r2SCAN run on Sc3Ni2Si3 (scandium nickel silicide) [Cmcm] finished: average QTAIM charge of Sc = 1.56 e, average QTAIM charge of Ni = -0.95 e, average QTAIM charge of Si = -0.93 e
r²SCAN+rVV10 run on MnIrSb6 (manganese iridium antimonide) [C2/m] finished: average QTAIM charge of Mn = 0.52 e, average QTAIM charge of Ir = -0.87 e, average QTAIM charge of Sb = 0.06 e